## clean m-ZrO<sub>2</sub>(-111), surface Zr atom (bonded to 6 O, and to O of the adsorbate; 1.4 Å below the adsorbate-free surface's top heavy atom) beside adsorbed atomic O, coverage = 0.75/nm2
r2SCAN+rVV10 results
shortest bond length Zr-O: 2.04 Å
longest bond length Zr-O: 2.26 Å
bond length Zr-O (to the adsorbate): 2.21 Å